First-principles data

2H-WSe2 in P63/mmc, vacancy of Se next to interstitial H
functional: HSE
remark: shallow levels aren't counted
highest stable charge: 1 e
lowest stable charge: -1 e

β-Ga2O3 in C2/m, Ti on Ga's site next to a vacancy of O
functional: HSE
remark: shallow levels aren't counted
highest stable charge: 3 e
lowest stable charge: 0 e